DFT results

We ran PBEsol on tetragonal MnFe3Ni2 in P4mm, No. 99 and found that its net magnetization is 2.08 μB per atom.

When the (10-11) face of rhombohedral Fe3SnGe in R-3m, No. 166 (17.0 Å thick) is calculated with MS-B86bl, the net magnetization is 1.20 μB per atom.

When monoclinic Rh4Co in C2/m, No. 12 is calculated with r2SCAN-L, the net magnetization is 0.47 μB per atom.

We ran PBEsol on the (10-10) face of rhombohedral AuCrTe2 in R-3m, No. 166 (3.4 Å thick) and found that its net magnetization is 0.79 μB per atom.

When the (100) face of tetragonal Cs2IrClBr5 in I4mm, No. 107 (7.4 Å thick) is calculated with LDA, the net magnetization is 0.11 μB per atom.

When RuRh2Co in P4/mmm is calculated with WC, the net magnetization is 0.47 μB per atom.

We ran LDA on NaCl-type PuBi (remark: not the ground state) and found that its net magnetization is 2.53 μB per atom.

When tetragonal Be2Pr2GeO7 in P-42_1m, No. 113 is calculated with PBEsol (remark: not the ground state), the net magnetization is 0.33 μB per atom.

We ran r2SCAN+D3(BJ) on the (100) face of orthorhombic TiNbO4 in Pmma, No. 51 (7.8 Å thick) and found that its net magnetization is 0.17 μB per atom.

When tetragonal U2Ir2Sn in P4/mbm, No. 127 is calculated with r2SCAN, the net magnetization is 0.77 μB per atom.

When the (11-20) face of rhombohedral ScCrAs2 in R-3m, No. 166 (3.8 Å thick) is calculated with PBEsol, the net magnetization is 0.75 μB per atom.

We ran r2SCAN on the (10-11) face of rhombohedral Ir3Co2 in R-3m, No. 166 (6.9 Å thick) and found that its net magnetization is 0.97 μB per atom.

We ran LDA on the (001) face of tetragonal MnAlSi in P4/nmm, No. 129 (17.1 Å thick) and found that its net magnetization is 0.50 μB per atom.

We ran HSE03 on the (100) face of tetragonal Cs2VF4 in I4/mmm, No. 139 (4.2 Å thick) (remark: not the ground state) and found that its net magnetization is 0.43 μB per atom.

When the (11-20) face of trigonal Fe3Co2Ni in P3m1, No. 156 (6.1 Å thick) is calculated with PBEsol (remark: not the ground state), the net magnetization is 2.00 μB per atom.

We ran HSE06 on cubic Ca2RuAlO6 in Fm-3m, No. 225 (remark: not the ground state) and found that its net magnetization is 0.30 μB per atom.

When the (100) face of tetragonal Fe4Pd5 in I4/mmm, No. 139 (8.0 Å thick) is calculated with optB88-vdW, the net magnetization is 1.48 μB per atom.

We ran v2-sregTM on the (0001) surface of RhNi3 in P63/mmc (6.1 Å film) and found that its net magnetization is 0.80 μB per atom.

When the (11-20) surface of Ir2Co5 in R-3m (5.2 Å film) is calculated with optB88-vdW, the net magnetization is 1.30 μB per atom.

We ran PBEsol on the (100) face of monoclinic Ca2CuF8 in C2/m, No. 12 (4.4 Å thick) and found that its net magnetization is 0.09 μB per atom.

We ran PBEsol on the (110) face of cubic WMo2Cr in F-43m, No. 216 (8.7 Å thick) (remark: doubtful) and found that its net magnetization is 0.07 μB per atom.

We ran PBEsol on a (001) film of RuNiSi (about 10 Å thick (on the ordered crystal's own axes), with Co for the outermost Ni) and found that its net magnetization is 0.24 μB per atom.

We ran r2SCAN+rVV10 on the (10-11) face of trigonal Tl2CrF6 in P-3m1, No. 164 (10.4 Å thick) and found that its net magnetization is 0.22 μB per atom.

We ran LDA on monoclinic Co2Pt3Ni4 in C2/m, No. 12 and found that its net magnetization is 0.80 μB per atom.